Computed values

* Ti<sub>4</sub>Ni<sub>4</sub>GeSi<sub>3</sub> (space group #6), +1% strain along the [100] axis, no transverse cell relaxation: DFT (LDA) N(E) within ~0.4 eV of E<sub>F</sub> 0.541 states/eV per atom
* AgCuHgSnSe4 (space group Ama2): DFT-HSE06 N(E) within ~0.4 eV of E<sub>F</sub> 0.100 states/eV per atom
* Cr2Te2BrI (space group Pmm2), spins ferromagnetic: r2SCAN+rVV10 N(E) within ~0.4 eV of E<sub>F</sub> 0.216 states/eV per atom, spin polarization near the Fermi level 61.41 %, largest atomic spin magnetic moment 3.341 Bohr magnetons
* SrMnNiGe<sub>2</sub> (space group #22), I-4m2 ordering: DFT-HSE06 N(E) within ~0.4 eV of E<sub>F</sub> 0.358 states/eV per atom, spin polarization near the Fermi level 22.10 %, largest atomic spin magnetic moment 3.984 Bohr magnetons
* V<sub>2</sub>GeO<sub>6</sub> (space group #12), without spin polarization: MS-B86bl (remark: doubtful: the average over energy may be far from the value at the Fermi level itself, and can even change the other way) N(E) within ~0.4 eV of E<sub>F</sub> 0.600 states/eV per atom
* Y3Co7Ni2 (space group R-3m): DFT-r2SCAN N(E) within ~0.4 eV of E<sub>F</sub> 0.951 states/eV per atom, spin polarization near the Fermi level -58.94 %, largest atomic spin magnetic moment 1.697 Bohr magnetons
* SiSeS (space group #127): LAK N(E) within ~0.4 eV of E<sub>F</sub> 0.153 states/eV per atom
* Ag7Au2Sn3 (space group P3m1), on the lattice of Ag7Cu2Sn3: DFT-PBEsol N(E) within ~0.4 eV of E<sub>F</sub> 0.313 states/eV per atom
* IrCo<sub>2</sub> (space group #164), ε<sub>biax</sub> = +2.4% in the (0001) plane: DFT-PBEsol N(E) within ~0.4 eV of E<sub>F</sub> 1.295 states/eV per atom, largest atomic spin magnetic moment 1.675 Bohr magnetons, E<sub>strained</sub> − E<sub>unstrained</sub> 25.00 meV per atom, average in-plane stress (σ<sub>xx</sub> + σ<sub>yy</sub>)/2 (tensile > 0) 13.49 GPa
* ZrTa<sub>2</sub>TiO<sub>8</sub> (space group #10), P = 7.5 GPa: DFT-r2SCAN N(E) within ~0.4 eV of E<sub>F</sub> 0.314 states/eV per atom, spin polarization near the Fermi level 62.76 %, largest atomic spin magnetic moment 0.868 Bohr magnetons
* Sr<sub>3</sub>Ru<sub>2</sub>Se<sub>7</sub> (space group #139): DFT-PBEsol N(E) within ~0.4 eV of E<sub>F</sub> 0.709 states/eV per atom
* TaNb<sub>3</sub>Co<sub>4</sub>P<sub>4</sub> (space group #6), [100], [001] shear strain component = +4.5%: DFT-PBEsol (remark: doubtful: the average over energy may be far from the value at the Fermi level itself, and can even change the other way) N(E) within ~0.4 eV of E<sub>F</sub> 0.697 states/eV per atom